First-principles data

When Ba₂AgBiTi₄O₁₂ [Amm2] is calculated with r2SCANh (remark: without LO-TO splitting), the ω_max(Γ) is 841 cm-1.